According to an independent-particle absorption spectrum (r²SCAN, shifted to HSE06's gap), post-perovskite alumina has an absorption onset (α = 1 μm⁻¹) of 6.56 eV, an electronic contribution to the relative permittivity at the independent-particle level of 3.13, a long-wavelength birefringence in the independent-particle approximation of 0.025, a static refractive index in the independent-particle approximation of 1.77, a Δn at 589 nm (for hν < direct E$_g$) of 0.026 and an index of refraction at λ = 589 nm (if hν is below the direct bandgap) of 1.78. As measured, Al2O3 (R-3c) has an electronic permittivity of 3.1 (single crystal, 300 K). As measured, Al2O3 (phase not stated) has a refractive index of 1.76 (mean index). As measured, Al2O3 (sapphire, R-3c) has a size of the birefringence of 0.008 (single crystal, at 1053 nm). At the r²SCAN+rVV10 with independent particles and HSE06's gap, where absorption reaches 1 per μm level, layered lithium niobite shows an absorption onset (α = 1 μm⁻¹) of 2.41 eV. According to r²SCAN+rVV10 with independent particles and HSE06's gap, where absorption reaches 1 per μm, K2AuSb (space group Cmcm) (remark: by direct transitions alone, 0.40 eV above the indirect gap) has an absorption onset (α = 1 μm⁻¹) of 1.87 eV. According to r²SCAN with independent particles and r²SCAN's gap, where absorption reaches 1 per μm, BaCdOTe (space group Cmc2$_1$) (gap: own, wavelength: 589, thickness: 500) has an absorption onset (α = 1 μm⁻¹) of 2.15 eV. According to r²SCAN with independent particles and HSE06's gap, where absorption reaches 1 per μm, Na3Hg6Sn4F23 (space group P1) (remark: by direct transitions alone, 0.19 eV above the indirect gap) has an absorption onset (α = 1 μm⁻¹) of 3.27 eV. At the r²SCAN+rVV10 with independent particles and r²SCAN+rVV10's gap, where absorption reaches 1 per μm level, RbK2As (space group Fm-3m, no. 225) (remark: by direct transitions alone, 0.07 eV above the indirect gap) shows an absorption onset (α = 1 μm⁻¹) of 1.39 eV. At the an independent-particle absorption spectrum (r²SCAN, shifted to G0W0's gap) level, Ra$_2$TiSnO$_6$ (space group Fm$\bar{3}$m) (remark: by direct transitions alone, 0.27 eV above the indirect gap) shows an absorption onset (α = 1 μm⁻¹) of 4.79 eV. According to r²SCAN with independent particles and HSE06's gap, where absorption reaches 1 per μm, TlSbS$_2$ (thallium antimony sulfide) (space group Pm) (gap: HSE06, wavelength: 589, thickness: 500) (remark: by direct transitions alone, 0.18 eV above the indirect gap) has an absorption onset (α = 1 μm⁻¹) of 1.13 eV. According to an independent-particle absorption spectrum (r²SCAN, shifted to HSE06's gap), CsNa$_2$As (space group Fm$\bar{3}$m) has an absorption onset (α = 1 μm⁻¹) of 1.26 eV, an electronic contribution to the relative permittivity at the independent-particle level of 7.59, a variation of the optical absorption onset with polarisation of 0.00 eV and a theoretical absorption onset offset E$_{onset}$ − E$_g$ of 0.05 eV. At the r²SCAN+rVV10 with independent particles and HSE06's gap, where absorption reaches 1 per μm level, YOBr2 (space group C2/m) (remark: by direct transitions alone, 0.30 eV above the indirect gap) shows an absorption onset (α = 1 μm⁻¹) of 3.57 eV. At the r²SCAN with independent particles and HSE06's gap, where absorption reaches 1 per μm level, CaCdO$_2$ (space group P4/mmm) (remark: by direct transitions alone, 1.05 eV above the indirect gap) shows an absorption onset (α = 1 μm⁻¹) of 2.83 eV. At the r²SCAN+rVV10 with independent particles and G0W0's gap, where absorption reaches 1 per μm level, HfGeTe$_2$Se (space group P2$_1$/m) (gap: G0W0, wavelength: 1064, thickness: 500) (remark: by direct transitions alone, 0.31 eV above the indirect gap) shows an absorption onset (α = 1 μm⁻¹) of 0.96 eV. At the r²SCAN+rVV10 with independent particles and HSE06's gap, where absorption reaches 1 per μm level, SnTa2O6 (space group C2/c) (remark: by direct transitions alone, 0.11 eV above the indirect gap) shows an absorption onset (α = 1 μm⁻¹) of 3.13 eV. At the r²SCAN+rVV10 with independent particles and HSE06's gap, where absorption reaches 1 per μm level, LiInSi$_2$As$_4$ (space group I$\bar{4}$) (gap: HSE06, wavelength: 589, thickness: 500) (remark: by direct transitions alone, 0.07 eV above the indirect gap) shows an absorption onset (α = 1 μm⁻¹) of 1.80 eV. According to an independent-particle absorption spectrum (r²SCAN, shifted to HSE06's gap), BaCuScTe$_3$ (space group Cmcm) (remark: by direct transitions alone, 0.39 eV above the indirect gap) has an absorption onset (α = 1 μm⁻¹) of 1.30 eV. At the an independent-particle absorption spectrum (r²SCAN+rVV10, shifted to HSE06's gap) level, AgTiI$_5$ (space group I$\bar{4}$) (remark: by direct transitions alone, 0.32 eV above the indirect gap) shows an absorption onset (α = 1 μm⁻¹) of 1.96 eV. At the r²SCAN with independent particles and HSE06's gap, where absorption reaches 1 per μm level, LiInHfBr$_6$ (space group R3) (gap: HSE06, wavelength: 589, thickness: 500) (remark: by direct transitions alone, 0.14 eV above the indirect gap) shows an absorption onset (α = 1 μm⁻¹) of 3.48 eV. At the r²SCAN with independent particles and vdW-DF-cx's gap, where absorption reaches 1 per μm level, ordered Ga$_{0.75}$Al$_{0.25}$Se (space group P3m1) shows an absorption onset (α = 1 μm⁻¹) of 1.77 eV. According to r²SCAN with independent particles and HSE06's gap, where absorption reaches 1 per μm, NaSr$_4$B$_3$N$_6$ (space group Im$\bar{3}$m) (gap: HSE06, wavelength: 589, thickness: 500) (remark: by direct transitions alone, 1.38 eV above the indirect gap) has an absorption onset (α = 1 μm⁻¹) of 4.49 eV. According to r²SCAN with independent particles and r²SCAN's gap, where absorption reaches 1 per μm, Li$_2$CeN$_2$ (space group P$\bar{3}$m1) (remark: by direct transitions alone, 0.32 eV above the indirect gap) has an absorption onset (α = 1 μm⁻¹) of 1.76 eV. According to r²SCAN+rVV10 with independent particles and HSE06's gap, where absorption reaches 1 per μm, Sr$_2$AgPBr$_2$ (space group R$\bar{3}$m) (remark: by direct transitions alone, 0.05 eV above the indirect gap) has an absorption onset (α = 1 μm⁻¹) of 1.41 eV. At the r²SCAN+D4 with independent particles and HSE06's gap, where absorption reaches 1 per μm level, Cu$_2$HgI$_4$ (copper(I) tetraiodomercurate(II)) (space group I$\bar{4}$) (gap: HSE06, wavelength: 589, thickness: 500) shows an absorption onset (α = 1 μm⁻¹) of 1.76 eV. According to an independent-particle absorption spectrum (r²SCAN, shifted to HSE06's gap), zircon-type lutetium orthovanadate has an absorption onset (α = 1 μm⁻¹) of 4.75 eV, an electronic contribution to the relative permittivity at the independent-particle level of 4.31, a long-wavelength birefringence in the independent-particle approximation of 0.161, a static refractive index in the independent-particle approximation of 2.08, a Δn at 589 nm (for hν < direct E$_g$) of 0.175 and an index of refraction at λ = 589 nm (if hν is below the direct bandgap) of 2.13. At the an independent-particle absorption spectrum (r²SCAN, shifted to HSE06's gap) level, Ba$_2$UO$_2$Cl$_2$F$_4$ (space group C2/m) (remark: by direct transitions alone, 1.14 eV above the indirect gap) shows an absorption onset (α = 1 μm⁻¹) of 4.03 eV.